Simulation summary

* RbLiHgF6 (P312), (11-20) surface, 10.8 Å film: HSE electron affinity (EA) 7.94 eV
* SnZnSSe (P3m1), sheet, 3 layers: r2SCAN+rVV10 (remark: doubtful) electron affinity (EA) 3.91 eV
* (100) orthorhombic Co2NiSi2Ti surface (Pmn2_1, No. 31), 3.6 Å slab: HSE electron affinity (EA) 3.65 eV
* MgSn2O3 (Pmm2), sheet, 2 layers: HISS+SOC (remark: doubtful) electron affinity (EA) 1.58 eV
* (11-20) rhombohedral Cl4HNa5 surface (R-3m, No. 166), 7.8 Å slab: r2SCAN-L electron affinity (EA) 1.38 eV
* (100) monoclinic Ag2Ga2SSe3 surface (C2, No. 5), 10.9 Å slab: HSE electron affinity (EA) 4.43 eV
* ScAlTa2O8 (Cmmm), (010) surface, 10.1 Å film: r²SCAN electron affinity (EA) 4.67 eV
* Sn2GeSe3 (P3m1), (11-20) surface, 6.2 Å film: HSE electron affinity (EA) 3.93 eV
* (010) monoclinic AgBi2FO3 surface (P2_1/m, No. 11), 8.9 Å slab: GGA-PBEsol electron affinity (EA) 3.22 eV
* (010) rhombohedral ordered Mg0.2Hg0.8Te surface (R3m, No. 160), 4.6 Å slab: GGA-PBEsol electron affinity (EA) 3.62 eV
* (11-20) hexagonal disodium diselenide surface (P6_3/mmc, No. 194), 11.6 Å slab: GGA-PBEsol electron affinity (EA) 3.58 eV
* rhombohedral STeW (R3m, No. 160), free-standing 2D crystal, 4 layers thick: HSE06+D3 (remark: doubtful) electron affinity (EA) 2.99 eV